Computed values

Within rev-vdW-DF2, Al(CH3CH(CH2)CH3)(hfac) adsorbed on Al/Cu-terminated θ-CuAl2(101) (hfac: hexafluoroacetylacetonate) is found to have a max. Al-O bond length (adsorbate) of 1.89 angstrom, a max. O-C bond length (adsorbate) of 1.45 angstrom and a max. C-F bond length (adsorbate) of 1.36 angstrom.